First-principles data

DFT-HSE06 run on PtCo4Ir3(110) surface (P4mm), 3.7 Å slab finished: spin polarisation near the Fermi level = -31.63 %, largest spin moment on one atom = 2.346 μB
DFT-PBEsol run on Au4MnY(110) surface (P4/mmm), 7.5 Å slab (remark: doubtful) finished: spin polarisation near the Fermi level = -23.59 %
DFT-r2SCAN run on Mn2BaPAs (I4mm), arsenic-site germanium, 1/5 substitution finished: spin polarisation near the Fermi level = 2.50 %, largest spin moment on one atom = 3.147 μB
DFT-r2SCAN run on zeta′-SnAu5, gold-site manganese (next to 9 Au and 3 Sn), 1/20 substitution finished: spin polarisation near the Fermi level = -10.70 %, largest spin moment on one atom = 4.438 μB
DFT-r2SCAN run on GdH3 (P-3c1), neutral H vacancy (5-fold site), 24-atom cell (remark: doubtful) finished: spin polarisation near the Fermi level = 42.55 %
OFR2 run on C15 Rh2La, rhodium-site iron, 1/16 substitution finished: spin polarisation near the Fermi level = -10.51 %, net spin moment of the cell = 3.017 μB, largest spin moment on one atom = 2.768 μB
DFT-PBEsol run on AlMn5Nb4 (P4/mmm), neutral niobium-on-aluminum antisite, 40-site supercell (remark: doubtful) finished: spin polarisation near the Fermi level = -12.73 %, net spin moment of the cell = 2.339 μB, largest spin moment on one atom = 0.265 μB